Computed values

Crystal, Symmetry, Case, Method, Remark, Result
PtNi5Al6, P4/mmm, "neutral Ni-on-Pt antisite, 48-atom cell", DFT-PBEsol, -, mean density of states in a window of roughly ±0.4 eV centred on EF 0.423 states/eV per atom
(010)-oriented CsSnFBr₂ surface, "P2₁/m, no. 11", 6.6 Å thin film, DFT-HSE06, "doubtful: the cells may differ in a second way, such as a distortion that only some of them made, so their differences needn't come from the stated change", "calculated direct gap Eg,dir 4.255 eV"
(100)-oriented ScCoNiGe₂ surface, "I4̄m2, no. 119", 5.7 Å thin film, DFT-HSE06, -, calculated band gap 0.0 eV
Li₂IrSi₃, "P6₃/mmc, no. 194", -, DFT-PBEsol, -, mean density of states in a window of roughly ±0.4 eV centred on EF 0.282 states/eV per atom
(010)-oriented K₂N₂F surface, "C2/m, no. 12", 7.6 Å thin film, DFT-PBEsol, -, surface energy per unit area 0.3 J/m^2
TaWReS6, -, sheet, HISS, -, calculated largest spacing between adjacent energy levels near the Fermi level 2.110 eV; calculated HOMO-LUMO energy gap ΔEHL 2.110 eV
LaYAu₂Ge₂, "Imm2, no. 44", -, PET-OMAD-S (machine-learned potential), -, E_f -0.9 eV per atom
(112̄0)-oriented SrPtAl₂ surface, "R3̄m, no. 166", 8.6 Å thin film, DFT-PBEsol, -, mean distance to the closest neighbouring atom 2.675 Å; film thickness (nucleus to nucleus) 6.904 Å; separation of the closest pair of atoms 2.434 Å
Ti2CoIr3, R-3m, -, MACE-MPA-0 (machine-learned potential), -, E_f -0.5 eV per atom
Mn₂CuAs₂O₈, "P1̄, no. 2", "neutral H in an interstitial position, 26-atom simulation cell, with respect to the elemental phases", DFT-PBEsol, -, defect formation energy 0.2 eV
(100)-oriented LaCo₂P₂ surface, "P4/nmm, no. 129", 4.0 Å thin film, DFT-HSE06, doubtful: it includes the strain energy of another functional's geometry, surface energy per unit area 1.0 J/m^2
MgAc₂O₄, "I4/mmm, no. 139", "neutral missing Mg atom, 35-atom simulation cell, with respect to the elemental phases", DFT-HSE06, doubtful: it includes the strain energy of another functional's geometry, defect formation energy 9.3 eV
Sc₃Cu₃SiGe₂, "P31m, no. 157", "Pt incorporated on the Cu sublattice, site fraction 1/9", DFT-HSE06, -, energy of substitution -1.5 eV
Cd₂HgSe₃, "Cm, no. 8", "neutral Se interstitial, 30-atom simulation cell, with respect to the elemental phases", DFT (LDA), doubtful: it includes the strain energy of another functional's geometry, defect formation energy 1.0 eV
Co3CuAl4, P2/m, "(110) surface, 9.2 Å film", DFT-PBEsol, -, mean density of states in a window of roughly ±0.2 eV centred on EF 0.665 states/eV per atom
TiMnCo₄, "F4̄3m, no. 216", "Al incorporated on the Co sublattice, site fraction 1/16", DFT-r2SCAN, doubtful, lattice parameter along the a axis 6.674 Å; average distance from the dopant site to its 6 nearest neighbors 2.387 Å; relative change in volume per atom 1.359 %